Crystal & Space group & System & Method & Remark & Result \\
\hline
Ta2WC3 & I4/mmm & - & DFT (LDA) & - & N(E) within ~0.2 eV of E_F 0.378 states/eV per atom \\
ScPd2Cu & - & (100)-oriented slab, approximately 10 Å in thickness, {110}-oriented with respect to the parent tetragonal axes & DFT-PBEsol & - & N(E) within ~0.2 eV of E_F 0.438 states/eV per atom \\
PdHg & P213 & (001) surface, 5.2 Å film & DFT-r2SCAN & doubtful & N(E) within ~0.2 eV of E_F 0.353 states/eV per atom \\
Ni2HfGe2 & I4/mmm & (100) facet, slab thickness = 7.6 Å & DFT-PBEsol & - & N(E) within ~0.2 eV of E_F 0.919 states/eV per atom \\
MgScNi & Cmcm & (001) facet, slab thickness = 9.4 Å & r²SCAN+rVV10 & - & N(E) within ~0.2 eV of E_F 0.802 states/eV per atom \\
Ni2Ga2Al & - & (11-20) film, about 8 Å thick (on the ordered crystal's own axes), with In for the outermost Al & DFT-HSE06 & - & N(E) within ~0.2 eV of E_F 0.323 states/eV per atom \\
LaVNiP2 & I-4m2 & (100) facet, slab thickness = 5.7 Å & DFT-PBEsol & - & N(E) within ~0.2 eV of E_F 0.735 states/eV per atom; spin polarization P close to the Fermi level 29.80 %; largest single-site spin moment (m_max) 1.625 Bohr magnetons \\
MgAg4Al2 & R-3m & (0001) facet, slab thickness = 6.9 Å & WC & - & N(E) within ~0.2 eV of E_F 0.289 states/eV per atom \\
ScNiAl2 & Cmcm & (001) facet, slab thickness = 6.6 Å & GAM & - & N(E) within ~0.2 eV of E_F 0.834 states/eV per atom \\
Ni2CuAl4 & Amm2 & - & r²SCAN+rVV10 & - & N(E) within ~0.2 eV of E_F 0.335 states/eV per atom \\
PdNiGe & P-62m & (10-10) facet, slab thickness = 5.4 Å & DFT-HSE06 & - & N(E) within ~0.2 eV of E_F 0.287 states/eV per atom \\
ScInTe2 & - & (10-10)-oriented slab, thickness ≈ 11 Å, indices referred to the ordered cell, Tl substituted for the outermost In & MS-B86bl & - & N(E) within ~0.2 eV of E_F 0.298 states/eV per atom \\